Simulation summary

We ran r2SCAN on Ru2ZnB2 in Cmmm, no. 65 and found that its closest B–B contact distance is 1.81 Å, its first-neighbor distance r(Ru–B) is 2.20 Å and its first-neighbor distance r(Zn–B) is 2.60 Å.
When Sr2InZrO6 in P2_1/c, no. 14 is calculated with HSE06, the calculated band gap is 0.00 eV.